| Formula | Case | Method | Remark | Stiffness coefficient C11 [GPa] | Stiffness coefficient C22 [GPa] | Stiffness coefficient C33 [GPa] | Stiffness coefficient C23 [GPa] | Stiffness coefficient C13 [GPa] | Stiffness coefficient C12 [GPa] |
|---|---|---|---|---|---|---|---|---|---|
| In/Ta co-substituted Pca2₁ Hf$_{0.5}$Zr$_{0.5}$O$_{2}$ (In on 3.12% of cation sites, Ta on 3.12% of cation sites) | fully relaxed, one Hf$_{15}$Zr$_{15}$InTaO$_{64}$ special quasirandom structure (SQS), single-domain, x_1 along the long axis and x_3 along P, with P referenced to fluorite | PBEsol | not checked against measurements | 368 | 383 | 372 | 128 | 112 | 146 |